DFT results

Crystal, Case, Functional, Remark, ¹⁷O quadrupolar coupling constant C_Q [MHz], Quadrupole asymmetry parameter η
amorphous InGaZnO4, "O atom (bonded to 2 Ga and 1 Zn; 2.91 Å from the defect) at an O vacancy holding two H (charge +2; as one H on metal and a hydroxyl; the missing O was bonded to 3 In and 1 Ga; nearest metals In at 2.1 Å, In at 2.2 Å, Ga at 2.3 Å, In at 2.4 Å and Ga at 3.4 Å)", DFT-r2SCAN, such values missed their lab check; a learned potential made the glass, 5.38, 0.69